Computed values

Mg2CdPAs in P3m1, +2.4% biaxial strain in the (0001) plane by DFT (PBE) → lowest ω_opt(Γ) (< 0 if imaginary) 100.8 cm⁻¹
CoPtFe2 in Pmmm by EAM (force field) → lowest ω_opt(Γ) (< 0 if imaginary) 87.00 cm⁻¹
HgZnSeTe in R3m by DFT-LDA → lowest ω_opt(Γ) (< 0 if imaginary) 27.26 cm⁻¹
AlB2-type scandium diboride in P6/mmm by DFT (PBEsol) → lowest ω_opt(Γ) (< 0 if imaginary) 427.5 cm⁻¹
ScPb2TaO6 in Amm2 by SevenNet-l3i5 (machine-learned potential) → lowest ω_opt(Γ) (< 0 if imaginary) 41.54 cm⁻¹
YRu2P2 in I4/mmm by DFT (PBEsol) → lowest ω_opt(Γ) (< 0 if imaginary) 114.7 cm⁻¹
molybdenum disulphide, 2D sheet, -1.2% biaxial strain in its plane by DFT (PBEsol) → lowest ω_opt(Γ) (< 0 if imaginary) 287.6 cm⁻¹
ordered InP0.4As0.6 in Imm2, +2% biaxial strain in the (010) plane by GFN1-xTB (tight binding) → lowest ω_opt(Γ) (< 0 if imaginary) 24.87 cm⁻¹
ordered Hf0.25Ti0.75O2 in I-42m, on the lattice of HfZr3O8 by DFT (PBEsol) → lowest ω_opt(Γ) (< 0 if imaginary) -155.6 cm⁻¹, relative permittivity ε_r (electronic contribution, averaged over directions) 7.401, static refractive index n(0) averaged over directions 2.721, optical birefringence (extraordinary minus ordinary) -0.447
ordered W0.25Mo0.75 in Cmmm, -1.5% uniaxial strain along [010] by PET-OMAD-S (machine-learned potential) → lowest ω_opt(Γ) (< 0 if imaginary) 98.75 cm⁻¹
Pb2RuSnO6 in I4/m by MACE-MPA-0 (machine-learned potential) → lowest ω_opt(Γ) (< 0 if imaginary) -101.7 cm⁻¹
K2CdSiSe4 in I-4, +1% uniaxial strain along [110] by DFT (PBE) → lowest ω_opt(Γ) (< 0 if imaginary) 35.10 cm⁻¹
Ag2YInSe4 in I-4 by DFT-LDA → lowest ω_opt(Γ) (< 0 if imaginary) 20.33 cm⁻¹
InAl2N3 in P3m1, +2% uniaxial strain along [11-20] by PET-OMat-S (machine-learned potential) → lowest ω_opt(Γ) (< 0 if imaginary) 112.3 cm⁻¹
TaMnFe4 in P-6m2 by MACE-MPA-0 (machine-learned potential) → lowest ω_opt(Γ) (< 0 if imaginary) 86.89 cm⁻¹
isoferroplatinum (FePt3) by optB88-vdW (remark: not the ground state) → lowest ω_opt(Γ) (< 0 if imaginary) 97.76 cm⁻¹